DFT results

fcc Rh Σ11 (113)[1-10] symmetric tilt grain boundary containing Sc solute (most open Rh substitutional site, solute coverage 1/0.84 nm⁻²) was studied in r2SCAN (remark: this method missed its lab check), where its solute segregation energy, referenced to a substitutional site in bulk Rh (negative values favour segregation) equals -0.24 eV.